orthorhombic AlPt5 (space group Cmmm) by hybrid DFT (HSE06) (remark: doubtful: it includes the strain energy of another functional's geometry) => ΔE_f -0.6 eV atom⁻¹
orthorhombic Ni5Pt6P (space group Immm) by r2SCAN+rVV10 (remark: doubtful: it includes the strain energy of another functional's geometry) => ΔE_f -0.1 eV atom⁻¹